First-principles data

[r²SCAN] tetragonal LiYF₄ in I4₁/a: ratio of the lattice thermal conductivity in r2SCAN at 300 K in the best direction to that in the worst = 1.3, lattice thermal conductivity in r2SCAN at 300 K in the worst direction = 5.19 W/(m K), mean width of the phonons, as a share of their frequency, at 300 K by the Boltzmann equation in r2SCAN = 2.1 %, lattice thermal conductivity in its best direction at 300 K by the Boltzmann equation in r2SCAN = 6.79 W/(m K), free path beyond which half of the heat is carried at 300 K by the Boltzmann equation in r2SCAN = 30.0 nm, mean lattice thermal conductivity with one isotope of each element at 300 K by the Boltzmann equation in r2SCAN = 5.74 W/(m K)